Task: estimate the PBEsol result for β-silicon nitride (-0.8% strain applied along the [0001] axis).
Answer: mean ε_trans 0.155 %

Q: What does r2SCAN give for RuAl2 in I4/mmm (+1% uniaxial strain along [001])?
A: The mean ε_trans is -0.264 %.

Q: What does r2SCAN give for MoFeIr2 in P4/mmm (-2.4% strain applied along the [001] axis)?
A: The mean ε_trans is 0.733 %.

Task: estimate the r2SCAN result for Ta3WTi2C6 in P-3m1 (+0.5% strain applied along the [11-20] axis).
Answer: mean ε_trans -0.117 %

Task: estimate the r2SCAN+rVV10 result for SnPtS3Te in P3m1 (+0.8% strain applied along the [11-20] axis).
Answer: mean ε_trans -0.288 %

Q: What does HSE06 give for tetragonal zircon BVO (+2.25% strain applied along the [001] axis)?
A: The mean ε_trans is -0.808 %.

Task: estimate the r2SCAN result for Sr2Pt4AgSb3 in P-4m2 (-1.5% strain applied along the [001] axis).
Answer: mean ε_trans 0.702 %

Task: estimate the PBEsol result for NiRh3Co4 in P4mm (-0.75% strain applied along the [110] axis).
Answer: mean ε_trans 0.272 %

Task: estimate the r2SCAN result for Zr6CrSb2 in P-62m (-1.5% uniaxial strain along [1-100]).
Answer: mean ε_trans 0.632 %

Task: estimate the r2SCAN result for Y3RhAgPdGa3 in P-6 (+1.5% uniaxial strain along [11-20]).
Answer: mean ε_trans -0.587 %

Q: What does r2SCAN give for Ta2W3 in R-3m (-4.5% uniaxial strain along [0001])?
A: The mean ε_trans is 1.546 %.

Task: estimate the r2SCAN result for InGa2 in I4/mmm (+3% strain applied along the [100] axis) (remark: doubtful: the k-mesh, or the interpolation on it, may be too coarse).
Answer: mean ε_trans -1.176 %

Q: What does r2SCAN give for CsIrF6 in R-3m (-0.75% strain applied along the [0001] axis)?
A: The mean ε_trans is 0.095 %.

Q: What does r2SCAN give for TiWAlC in P-6m2 (+1% strain applied along the [1-100] axis)?
A: The mean ε_trans is -0.240 %.

Task: estimate the HSE06 result for Ga2Al5P7 in R3m (+2% strain applied along the [11-20] axis).
Answer: mean ε_trans -0.529 %

Task: estimate the HSE06 result for alpha-B in R-3m (-0.8% uniaxial strain along [11-20]).
Answer: mean ε_trans 0.108 %

Task: estimate the r2SCAN result for 4H-germanium (+2% strain applied along the [0001] axis).
Answer: mean ε_trans -0.244 %

Q: What does r2SCAN give for Sr2Pt4Ga3Al in P-4m2 (+2% strain applied along the [001] axis)?
A: The mean ε_trans is -0.786 %.

Task: estimate the r2SCAN result for Ta4SnC2Se in P-6m2 (+3% strain applied along the [1-100] axis).
Answer: mean ε_trans -0.805 %

Task: estimate the r2SCAN result for Ti3NbC2N2 in R3m (-4.5% strain applied along the [11-20] axis).
Answer: mean ε_trans 1.108 %

Q: What does HSE06 give for Cs4RbCuSb2 in R-3m (-1% uniaxial strain along [1-100])?
A: The mean ε_trans is 0.539 %.

Q: What does HSE06 give for scheelite-type yttrium orthovanadate (-1.5% strain applied along the [001] axis)?
A: The mean ε_trans is 0.413 %.

Q: What does HSE06 give for PtZr3S6Se2 in R-3m (+1.6% uniaxial strain along [0001])?
A: The mean ε_trans is -0.307 %.

Q: What does r2SCAN+D3(BJ) give for Ga7AlTe2Se6 in P3m1 (+1% strain applied along the [1-100] axis)?
A: The mean ε_trans is -0.238 %.

Q: What does HSE06+D3 give for Ga5Al3Se5S3 in P3m1 (-0.75% strain applied along the [1-100] axis)?
A: The mean ε_trans is 0.191 %.

Task: estimate the r2SCAN result for La2IrIn8 in P4/mmm (-2% strain applied along the [110] axis).
Answer: mean ε_trans 0.558 %

Task: estimate the HSE06 result for chalcopyrite copper gallium telluride (+1% strain applied along the [110] axis).
Answer: mean ε_trans -0.264 %

Q: What does HSE06 give for CsGeO6Cl in P312 (-0.8% strain applied along the [11-20] axis)?
A: The mean ε_trans is 0.222 %.

Task: estimate the HSE06 result for PbGeSeO6 in P312 (-0.75% uniaxial strain along [0001]).
Answer: mean ε_trans 0.122 %

Task: estimate the r2SCAN result for Cd3SSe2 in P3m1 (+1.2% strain applied along the [0001] axis).
Answer: mean ε_trans -0.383 %

Q: What does r2SCAN give for CoNi2InSb in P-6m2 (+1.5% uniaxial strain along [1-100])?
A: The mean ε_trans is -0.532 %.

Q: What does r2SCAN give for Nb3Co2NiSi3 in P3m1 (+2% strain applied along the [0001] axis)?
A: The mean ε_trans is -0.606 %.